Relaxed structures from a DFT study of Cr on Si's site at the 90° Shockley partial in Si (Fd-3m)

They can include metastable forms and reference structures, such as a clean host or a free molecule. Learned potentials proposed many of the starting structures, and made any amorphous part.

The defect in the dipole's cell (CrSi575, charge +2, net moment 4 μB), relaxed in r2SCAN:
576
Lattice="18.8602 -18.9094 0.0129 21.0645 18.9094 -0.0214 0 0 15.3992" pbc="T T T"
Si 19.633 -16.152 0.03
Si 21.827 -15.357 0.027
Si 15.064 -12.991 0.021
Si 21.729 -12.999 0.016
Si 17.287 -12.203 0.021
Si 23.917 -12.177 0.011
Si 10.551 -9.861 0.019
Si 17.257 -9.835 0.014
Si 23.886 -9.836 0.003
Si 19.483 -9.055 0.009
Si 19.515 -6.691 0.007
Si 8.26 -5.886 0.014
Si 15.069 -5.893 0.005
Si 21.743 -5.909 -0.001
Si 34.734 -3.563 0.041
Si 8.183 -3.514 0.004
Si 15.17 -3.527 0.003
Si 21.851 -3.547 -0.003
Si 3.673 -2.763 0.03
Si 17.444 -2.753 -0.001
Si 17.754 -0.403 0.009
Si 1.073 0.393 0.05
Si 33.999 2.733 0.027
Si 7.342 2.784 0.005
Si 20.275 2.751 0
Si 13.751 2.894 0.013
Si 29.399 3.381 0.035
Si 22.526 3.54 -0.003
Si 15.959 3.609 0.001
Si 36.219 3.552 0.014
Si 29.386 5.797 0.025
Si 16.017 5.947 0.005
Si 22.629 5.901 0
Si 31.618 6.649 0.006
Si 18.228 6.717 -0.001
Si 24.874 6.671 0.003
Si 24.899 9.041 0.004
Si 18.244 9.067 0.008
Si 13.838 9.845 0.017
Si 27.135 9.82 0.016
Si 20.455 9.851 0.001
Si 13.796 12.185 0.045
Si 20.413 12.211 0.006
Si 27.105 12.198 0.007
Si 15.983 12.994 0.017
Si 22.627 12.992 0.004
Si 22.522 15.353 0.008
Si 18.055 16.152 0.023
Si 30.456 -2.655 0.061
Si 3.338 -0.404 0.093
Si 36.563 -0.404 0.063
Cr 29.591 -0.299 0.128
Si 7.63 0.422 0.08
Si 34.281 0.369 0.083
Si 13.356 0.612 0.26
Si 11.14 0.612 1.256
Si 11.719 -3.426 1.808
Si 23.359 0.383 1.847
Si 10.583 2.863 1.76
Si 18.415 -12.988 1.945
Si 25.022 -12.965 1.923
Si 13.918 -12.225 1.948
Si 20.625 -12.206 1.939
Si 13.902 -9.841 1.935
Si 20.588 -9.848 1.933
Si 27.183 -9.824 1.901
Si 16.139 -9.05 1.941
Si 22.796 -9.059 1.93
Si 29.404 -9.098 1.919
Si 9.434 -9.041 1.946
Si 29.388 -6.779 1.918
Si 16.17 -6.676 1.941
Si 22.819 -6.71 1.926
Si 9.435 -6.637 1.934
Si 18.416 -5.902 1.933
Si 25.033 -5.948 1.915
Si 11.687 -5.824 1.872
Si 25.111 -3.606 1.916
Si 18.524 -3.537 1.935
Si 27.328 -2.887 1.917
Si 20.777 -2.751 1.92
Si 14.057 -2.7 1.907
Si 27.757 -0.583 1.869
Si 21.075 -0.399 1.903
Si 37.69 0.411 1.942
Si 23.647 2.736 1.905
Si 4.074 2.755 1.942
Si 16.975 2.759 1.931
Si 19.201 3.548 1.925
Si 25.944 3.478 1.9
Si 6.23 3.601 1.908
Si 12.717 3.729 1.917
Si 19.302 5.907 1.925
Si 26.006 5.858 1.913
Si 32.749 5.852 1.935
Si 12.736 6.036 1.926
Si 14.949 6.749 1.928
Si 21.528 6.696 1.922
Si 8.343 6.762 1.86
Si 28.276 9.017 1.937
Si 14.944 9.081 1.936
Si 21.557 9.059 1.927
Si 23.784 9.841 1.926
Si 17.145 9.862 1.928
Si 17.098 12.211 1.932
Si 23.753 12.208 1.93
Si 19.298 12.996 1.93
Si 25.979 13.002 1.931
Si 19.185 15.351 1.931
Si 21.382 16.143 1.929
Si 21.063 18.503 1.939
Si 16.314 -16.137 1.957
Si 18.522 -15.347 1.955
Si 31.549 -5.919 1.969
Si 31.461 -3.565 1.985
Si 4.828 -3.54 1.957
Si 33.633 -2.769 1.972
Si 7.054 -2.711 1.962
Si 33.088 -0.459 1.989
Si 14.536 -0.372 2.007
Si 4.472 0.407 2.012
Si 16.754 0.403 1.955
Si 30.549 2.58 1.995
Si 32.802 3.462 1.95
Si 28.269 6.612 1.952
Si 6.786 -0.346 2.113
Si 30.625 0.18 2.359
Si 11.237 -0.344 3.465
Si 26.646 0.347 3.711
Si 9.474 3.677 3.695
Si 26.088 -9.08 3.835
Si 26.09 -6.753 3.844
Si 12.792 -6.627 3.828
Si 28.307 -6.053 3.847
Si 21.746 -5.905 3.849
Si 21.854 -3.546 3.844
Si 24.084 -2.765 3.831
Si 10.658 -2.65 3.756
Si 24.387 -0.416 3.776
Si 36.614 -0.4 3.845
Si 34.343 0.389 3.804
Si 27.046 2.681 3.839
Si 13.691 2.782 3.824
Si 20.286 2.751 3.844
Si 22.54 3.536 3.829
Si 15.906 3.557 3.85
Si 22.639 5.903 3.84
Si 9.451 6.002 3.762
Si 18.21 6.694 3.847
Si 24.887 6.675 3.834
Si 11.645 6.771 3.847
Si 18.233 9.049 3.848
Si 24.916 9.054 3.844
Si 27.147 12.246 3.849
Si 19.641 -16.146 3.881
Si 21.833 -15.349 3.877
Si 15.075 -12.988 3.871
Si 21.729 -12.995 3.866
Si 17.297 -12.202 3.87
Si 23.925 -12.202 3.858
Si 10.549 -9.863 3.87
Si 23.886 -9.857 3.853
Si 17.264 -9.837 3.863
Si 19.489 -9.056 3.858
Si 12.778 -9.025 3.852
Si 19.521 -6.694 3.854
Si 15.054 -5.867 3.863
Si 8.322 -5.806 3.868
Si 28.324 -3.749 3.852
Si 34.763 -3.57 3.873
Si 15.129 -3.49 3.868
Si 8.308 -3.391 3.859
Si 3.65 -2.771 3.873
Si 17.423 -2.739 3.86
Si 3.324 -0.41 3.882
Si 17.736 -0.389 3.913
Si 1.089 0.401 3.865
Si 13.436 0.425 3.9
Si 20.01 0.397 3.856
Si 34.018 2.745 3.866
Si 7.297 2.887 3.86
Si 29.392 3.355 3.923
Si 36.236 3.558 3.861
Si 29.386 5.779 3.889
Si 15.994 5.912 3.851
Si 31.618 6.646 3.863
Si 11.636 9.091 3.851
Si 20.445 9.84 3.851
Si 13.842 9.856 3.853
Si 27.155 9.852 3.851
Si 13.807 12.193 3.863
Si 20.405 12.2 3.853
Si 15.998 12.99 3.857
Si 22.617 12.983 3.852
Si 22.507 15.343 3.852
Si 18.08 16.153 3.852
Si 30.455 -2.872 4.008
Si 7.7 0.597 4.128
Si 29.997 -0.617 4.553
Si 9.906 0.601 5.127
Si 27.754 -0.603 5.511
Si 10.449 2.845 5.628
Si 11.709 -3.433 5.742
Si 27.313 -2.884 5.75
Si 23.349 0.395 5.72
Si 25.907 3.508 5.746
Si 8.358 6.74 5.712
Si 16.309 -16.143 5.812
Si 18.519 -15.352 5.809
Si 18.414 -12.991 5.799
Si 25.021 -12.951 5.797
Si 13.944 -12.197 5.794
Si 20.625 -12.207 5.793
Si 13.915 -9.822 5.777
Si 20.587 -9.848 5.786
Si 27.193 -9.836 5.756
Si 22.796 -9.06 5.776
Si 29.401 -9.071 5.788
Si 9.43 -9.044 5.793
Si 16.149 -9.043 5.785
Si 16.179 -6.675 5.779
Si 22.819 -6.71 5.776
Si 29.398 -6.75 5.794
Si 9.432 -6.644 5.79
Si 31.602 -5.996 5.83
Si 18.423 -5.902 5.777
Si 25.031 -5.941 5.765
Si 11.679 -5.829 5.766
Si 4.811 -3.556 5.788
Si 25.101 -3.601 5.764
Si 18.534 -3.541 5.773
Si 33.704 -2.779 5.808
Si 7.024 -2.712 5.776
Si 14.018 -2.694 5.816
Si 20.784 -2.749 5.766
Si 21.097 -0.399 5.762
Si 33.468 -0.411 5.793
Si 4.311 0.401 5.836
Si 16.601 0.41 5.838
Si 37.719 0.407 5.765
Si 23.628 2.747 5.757
Si 4.077 2.767 5.791
Si 16.963 2.755 5.777
Si 19.199 3.541 5.766
Si 32.871 3.523 5.808
Si 6.239 3.622 5.804
Si 12.663 3.581 5.751
Si 12.706 5.926 5.757
Si 19.301 5.904 5.771
Si 25.99 5.879 5.762
Si 32.788 5.893 5.787
Si 28.247 6.642 5.783
Si 14.914 6.71 5.77
Si 21.53 6.686 5.765
Si 28.266 9.035 5.776
Si 14.927 9.056 5.776
Si 21.557 9.05 5.772
Si 17.139 9.831 5.77
Si 23.784 9.828 5.77
Si 17.103 12.178 5.768
Si 23.748 12.197 5.773
Si 19.298 12.99 5.777
Si 25.971 12.988 5.773
Si 19.194 15.349 5.777
Si 21.393 16.144 5.78
Si 21.11 18.511 5.778
Si 31.578 -3.676 5.877
Si 6.522 -0.378 5.89
Si 14.276 -0.334 5.944
Si 30.657 2.666 5.88
Si 31.286 0.37 6.205
Si 9.809 -0.377 7.316
Si 26.769 0.336 7.505
Si 10.405 -2.684 7.6
Si 24.458 -0.41 7.611
Si 9.468 3.667 7.588
Si 9.442 5.989 7.639
Si 19.642 -16.149 7.736
Si 21.834 -15.352 7.73
Si 15.071 -12.988 7.725
Si 21.736 -12.992 7.718
Si 17.293 -12.199 7.724
Si 23.924 -12.167 7.712
Si 10.549 -9.858 7.721
Si 17.26 -9.832 7.715
Si 23.897 -9.823 7.705
Si 19.485 -9.051 7.71
Si 12.784 -9.047 7.702
Si 26.106 -9.043 7.678
Si 12.813 -6.662 7.677
Si 19.517 -6.688 7.707
Si 26.126 -6.703 7.69
Si 8.257 -5.885 7.714
Si 15.068 -5.892 7.705
Si 21.744 -5.901 7.699
Si 28.338 -5.935 7.708
Si 28.385 -3.589 7.713
Si 34.801 -3.627 7.704
Si 8.179 -3.513 7.705
Si 15.17 -3.526 7.702
Si 21.854 -3.54 7.696
Si 3.673 -2.765 7.73
Si 17.443 -2.751 7.697
Si 24.088 -2.752 7.681
Si 17.761 -0.401 7.703
Si 36.73 -0.405 7.714
Si 20.007 0.399 7.675
Si 34.526 0.378 7.697
Si 27.036 2.693 7.65
Si 34.022 2.714 7.738
Si 7.34 2.783 7.706
Si 20.277 2.752 7.694
Si 13.753 2.893 7.711
Si 29.341 3.441 7.718
Si 22.529 3.538 7.685
Si 15.96 3.614 7.698
Si 36.231 3.556 7.724
Si 29.367 5.833 7.708
Si 22.629 5.9 7.694
Si 16.016 5.954 7.699
Si 11.648 6.733 7.677
Si 18.23 6.716 7.697
Si 24.874 6.667 7.692
Si 31.611 6.652 7.706
Si 24.897 9.038 7.7
Si 11.643 9.055 7.683
Si 18.244 9.067 7.701
Si 13.85 9.822 7.713
Si 20.456 9.848 7.699
Si 27.133 9.818 7.705
Si 13.825 12.152 7.742
Si 20.414 12.207 7.704
Si 27.102 12.197 7.702
Si 16.018 12.946 7.697
Si 22.628 12.988 7.703
Si 22.523 15.35 7.707
Si 18.101 16.137 7.709
Si 30.597 -2.855 7.833
Si 3.346 -0.404 7.799
Si 1.087 0.396 7.762
Si 7.623 0.42 7.783
Si 13.359 0.611 7.959
Si 31.157 -0.619 8.355
Si 11.142 0.611 8.954
Si 33.327 -0.605 9.438
Si 11.72 -3.424 9.508
Si 27.588 -0.431 9.543
Si 23.338 0.39 9.547
Si 10.584 2.861 9.459
Si 18.418 -12.987 9.646
Si 25.022 -12.967 9.623
Si 13.894 -12.25 9.646
Si 20.628 -12.201 9.64
Si 13.89 -9.858 9.634
Si 20.593 -9.842 9.632
Si 27.184 -9.829 9.599
Si 16.129 -9.06 9.641
Si 29.403 -9.104 9.615
Si 9.431 -9.037 9.646
Si 22.802 -9.047 9.629
Si 29.395 -6.785 9.618
Si 16.164 -6.682 9.64
Si 22.829 -6.694 9.623
Si 9.434 -6.635 9.634
Si 18.41 -5.905 9.632
Si 25.044 -5.915 9.611
Si 11.686 -5.822 9.572
Si 25.135 -3.561 9.608
Si 18.519 -3.538 9.633
Si 33.742 -2.896 9.647
Si 27.349 -2.79 9.632
Si 14.059 -2.698 9.606
Si 20.769 -2.75 9.616
Si 21.065 -0.397 9.604
Si 23.632 2.741 9.605
Si 4.074 2.754 9.645
Si 16.978 2.763 9.629
Si 32.732 3.391 9.642
Si 19.207 3.549 9.625
Si 25.922 3.488 9.598
Si 6.23 3.599 9.61
Si 12.72 3.725 9.616
Si 32.72 5.806 9.627
Si 19.303 5.91 9.626
Si 25.996 5.866 9.614
Si 12.739 6.031 9.625
Si 28.253 6.634 9.646
Si 14.952 6.744 9.63
Si 21.531 6.692 9.623
Si 8.343 6.758 9.559
Si 28.268 9.031 9.633
Si 14.95 9.074 9.643
Si 21.556 9.057 9.629
Si 23.784 9.836 9.627
Si 17.152 9.852 9.631
Si 17.108 12.197 9.639
Si 23.751 12.205 9.633
Si 19.305 12.989 9.634
Si 25.977 12.997 9.632
Si 19.195 15.343 9.638
Si 21.388 16.14 9.634
Si 16.321 -16.143 9.663
Si 18.526 -15.346 9.659
Si 31.591 -6.026 9.7
Si 4.824 -3.543 9.66
Si 7.05 -2.713 9.664
Si 14.543 -0.371 9.706
Si 4.464 0.404 9.725
Si 16.764 0.405 9.652
Si 37.707 0.406 9.667
Si 30.381 2.658 9.7
Si 21.075 18.501 9.656
Si 31.573 -3.708 9.753
Si 6.78 -0.348 9.819
Si 29.77 0.358 9.913
Si 11.241 -0.344 11.163
Si 9.474 3.674 11.394
Si 26.085 -9.081 11.529
Si 12.774 -9.028 11.55
Si 26.085 -6.753 11.534
Si 12.791 -6.629 11.527
Si 28.299 -6.05 11.534
Si 21.739 -5.907 11.545
Si 28.322 -3.744 11.533
Si 21.845 -3.549 11.538
Si 24.069 -2.762 11.526
Si 10.659 -2.65 11.456
Si 24.318 -0.408 11.51
Si 36.542 -0.412 11.531
Si 34.233 0.336 11.463
Si 26.536 0.374 11.467
Si 33.978 2.705 11.546
Si 13.693 2.782 11.524
Si 20.288 2.752 11.55
Si 22.542 3.534 11.539
Si 22.639 5.901 11.546
Si 9.451 5.998 11.46
Si 24.888 6.672 11.544
Si 11.646 6.764 11.544
Si 11.637 9.082 11.547
Si 24.915 9.052 11.549
Si 19.638 -16.15 11.586
Si 21.831 -15.352 11.579
Si 15.058 -13.009 11.566
Si 21.727 -12.998 11.566
Si 17.282 -12.214 11.567
Si 23.923 -12.204 11.556
Si 10.547 -9.867 11.565
Si 23.884 -9.859 11.55
Si 17.257 -9.847 11.56
Si 19.482 -9.062 11.556
Si 19.515 -6.699 11.551
Si 15.052 -5.868 11.562
Si 8.321 -5.806 11.568
Si 34.789 -3.605 11.607
Si 15.129 -3.49 11.568
Si 8.308 -3.391 11.56
Si 3.645 -2.773 11.579
Si 17.423 -2.739 11.56
Si 3.309 -0.413 11.598
Si 17.739 -0.388 11.617
Si 1.066 0.395 11.596
Si 13.44 0.424 11.599
Si 20.015 0.397 11.565
Si 26.998 2.703 11.558
Si 7.299 2.884 11.56
Si 29.322 3.438 11.644
Si 36.203 3.534 11.551
Si 15.91 3.557 11.551
Si 29.357 5.829 11.598
Si 15.996 5.912 11.556
Si 31.607 6.64 11.557
Si 18.211 6.697 11.552
Si 18.232 9.053 11.56
Si 13.85 9.828 11.575
Si 20.445 9.84 11.556
Si 27.155 9.849 11.558
Si 13.823 12.154 11.61
Si 20.402 12.201 11.563
Si 27.147 12.244 11.553
Si 16.007 12.964 11.573
Si 22.615 12.982 11.558
Si 22.501 15.342 11.562
Si 18.086 16.15 11.561
Si 30.46 -2.884 11.664
Si 7.703 0.594 11.829
Si 29.931 -0.617 12.053
Si 9.91 0.6 12.826
Si 27.755 -0.651 13.186
Si 10.45 2.845 13.328
Si 25.08 -3.62 13.449
Si 11.71 -3.434 13.441
Si 27.289 -2.927 13.444
Si 8.357 6.737 13.409
Si 16.284 -16.154 13.505
Si 18.499 -15.363 13.505
Si 18.403 -13.001 13.495
Si 25.02 -12.954 13.495
Si 13.931 -12.209 13.489
Si 20.615 -12.216 13.491
Si 20.579 -9.857 13.484
Si 13.909 -9.831 13.473
Si 27.189 -9.84 13.45
Si 22.788 -9.07 13.473
Si 29.398 -9.08 13.478
Si 9.431 -9.047 13.493
Si 16.144 -9.049 13.482
Si 29.387 -6.762 13.479
Si 16.177 -6.68 13.477
Si 22.807 -6.721 13.47
Si 9.433 -6.646 13.489
Si 25.017 -5.957 13.456
Si 31.574 -5.963 13.534
Si 18.42 -5.906 13.476
Si 11.68 -5.83 13.465
Si 4.812 -3.557 13.491
Si 18.532 -3.544 13.473
Si 20.782 -2.753 13.468
Si 33.656 -2.789 13.503
Si 7.025 -2.713 13.477
Si 14.019 -2.694 13.516
Si 21.087 -0.403 13.486
Si 33.355 -0.437 13.493
Si 4.316 0.401 13.537
Si 16.6 0.409 13.54
Si 23.336 0.394 13.464
Si 37.601 0.386 13.494
Si 30.619 2.639 13.521
Si 23.625 2.747 13.477
Si 4.077 2.766 13.491
Si 16.964 2.754 13.48
Si 19.199 3.54 13.47
Si 25.905 3.508 13.481
Si 32.839 3.501 13.49
Si 6.239 3.62 13.503
Si 12.664 3.581 13.45
Si 12.705 5.926 13.458
Si 19.301 5.903 13.475
Si 25.989 5.879 13.482
Si 32.774 5.877 13.478
Si 28.246 6.646 13.512
Si 14.916 6.703 13.48
Si 21.53 6.686 13.47
Si 14.929 9.046 13.497
Si 28.265 9.037 13.491
Si 21.557 9.05 13.477
Si 17.134 9.839 13.487
Si 23.784 9.829 13.475
Si 17.093 12.191 13.501
Si 23.749 12.197 13.477
Si 19.289 12.998 13.487
Si 25.972 12.986 13.477
Si 19.179 15.359 13.497
Si 21.379 16.146 13.491
Si 21.036 18.506 13.497
Si 31.504 -3.63 13.599
Si 6.525 -0.379 13.591
Si 14.276 -0.334 13.645
Si 31.154 0.311 13.749
Si 9.814 -0.377 15.014
Si 26.841 0.294 15.249
Si 10.408 -2.684 15.299
Si 24.49 -0.442 15.332
Si 9.469 3.67 15.287
Si 9.441 5.993 15.339
Si 26.093 -9.064 15.374
Si 12.786 -9.048 15.4
Si 12.814 -6.664 15.376
Si 26.1 -6.731 15.383
Si 28.311 -5.993 15.396
Si 28.364 -3.67 15.387
Si 24.092 -2.778 15.382
Si 19.996 0.398 15.388
Si 27.077 2.667 15.368
Si 11.647 6.738 15.377
Si 11.638 9.06 15.382
